LiBaP [P63/mmc] by HSE06 → calculated band-gap energy 1.7 eV
Mn6PdAu2 [Immm] by r2SCAN → volume per atom 15 A^3/atom
Tl4SnSe3S [Cc] by r2SCAN+rVV10 → E_form -0.5 eV atom⁻¹
Hg2CdI6 [I-42m] by r2SCAN → calculated density 4.16 g cm⁻³, energy above the lowest-energy combination of other phases 20 meV atom⁻¹, cohesive energy per atom 1.52 eV atom⁻¹
ordered Cs0.5Na0.5LaO2 [P21] by r2SCAN+rVV10 → magnetization M 0.0 Bohr magnetons per atom
Tl2AuTaTe4 [I-42m] by HSE06 → calculated band-gap energy 0.8 eV
ScTa4C3F [P-3m1] by r2SCAN+D4 → E_form -1.3 eV atom⁻¹
Sc6PuO12 [R-3] by r2SCAN (remark: the magnetic order is undecided) → magnetization M 0.1 Bohr magnetons per atom